Nb2AuAl3 [R-3m] | GGA-PBEsol | volume 15.8 Å³/atom
tantalum zinc bromide (Ta2ZnBr6) [C2/m], in the unit cell of Ta2CdBr6 | r2SCAN+D3(BJ) | density of states within about 0.2 eV of the Fermi level 0.312 states/eV per atom
Sc2FeGa4Sn2 intermetallic [I4/mmm], +0.75% biaxial strain parallel to (001) | r2SCAN meta-GGA | strain normal to the (001) plane -0.474 %
calcium platinum nitride (CaPtN) [P4_2/mmc] | GGA-PBEsol | volume 16.4 Å³/atom
NiSi2P3 [Imm2] | LAK | density of states within about 0.2 eV of the Fermi level 0.210 states/eV per atom
chlorogermane [Cmc2_1], -2% biaxial strain parallel to (001) | r2SCAN+D3(BJ) | mean electron mass 0.55 m_e
Sr2Cu2Al intermetallic [R-3m], -2.4% biaxial strain parallel to (0001) | r2SCAN+SOC | density of states within about 0.2 eV of the Fermi level 0.633 states/eV per atom | mean in-plane stress, positive in tension -2.916 GPa
cadmium zinc selenide (Cd4ZnSe5) [I-4], -3.6% biaxial strain parallel to (001) | SevenNet-l3i5+D3(BJ) (machine-learned potential) | energy relative to the unstrained cell 9.197 meV/atom | mean in-plane stress, positive in tension -1.518 GPa
sodium magnesium mercury fluoride (Na2MgHgF6) [R3], ordered R3 structure with 77% unlike-atom pairs | vdW-DF (remark: doubtful) | hole mass (harmonic mean over directions) 5.023 m_e
CaB2GeO6 [R-3] | HSE06 hybrid DFT | volume 10.1 Å³/atom
CrGaB2O6 [R-3] | rSCAN | largest spin moment on one atom 2.739 μB
CaRu2BGe2 [P4/mmm] | r2SCAN meta-GGA | energy of formation -0.49 eV/atom
Fe2ZrSn2 intermetallic [I4/mmm] | GGA-PBEsol | volume 18.1 Å³/atom
Mo4ZrSTe9 [Cm] | rVV10 | volume 26.7 Å³/atom
LaYScAlO6 [R3], -0.8% biaxial strain parallel to (0001) | MACE-MPA-0+D3(BJ) (machine-learned potential) | energy relative to the unstrained cell 1.892 meV/atom | mean in-plane stress, positive in tension -3.251 GPa
Si2GeSn [Pmm2] | GFN1-xTB (tight binding) | volume 24.7 Å³/atom
GeBi2Se4 [R-3m], +1.6% biaxial strain parallel to (0001) | GGA-PBEsol | lattice constant a 3.921 Å | lattice constant c 39.23 Å | density 7.692 g/cm³ | mean distance to the nearest neighbour 2.793 Å | shortest distance from Se to its first shell of neighbours 2.695 Å | longest distance from Se to its first shell of neighbours 2.988 Å
Sn6GeSi3 [R3m], -1.5% biaxial strain parallel to (0001) | r2SCAN meta-GGA | energy relative to the unstrained cell 4.993 meV/atom | mean in-plane stress, positive in tension -1.753 GPa
TaAu6Sb [P4/mmm] | HSE12s | lowest optical phonon at the zone centre (negative if imaginary) 33.21 cm⁻¹
In3Al2P5 [C2/m], +2.4% biaxial strain in the (001) plane | r2SCAN meta-GGA | density of states within about 0.2 eV of the Fermi level 0.426 states/eV per atom | energy relative to the unstrained cell 10.90 meV/atom | mean in-plane stress, positive in tension 3.628 GPa
HfTa3Nb4 intermetallic [Cmmm] | r2SCAN meta-GGA | theoretical band gap 0.00 eV
strontium silver tin selenide (SrAg2SnSe4) [I-42m] | SCAN (remark: doubtful: it includes the strain energy of another functional's geometry) | energy of formation -0.75 eV/atom
CuPTe3 [Cmc2_1], in the unit cell of CuAsTe3 | optB86b-vdW | density of states within about 0.2 eV of the Fermi level 0.119 states/eV per atom
P4SO6 [P2_1/c], at 2 GPa | PBEsol+D3(BJ) | mean electron mass 1.25 m_e